Computed values

formula & space group & theory & remark & E_mix (ref. LaScO2Se and LaScO2S, both Cmcm) [meV per atom] \\
\hline
La2O4SSc2Se & #38 & HSE06 & doubtful: the cell and its end members may not have kept one structure & 2.735 \\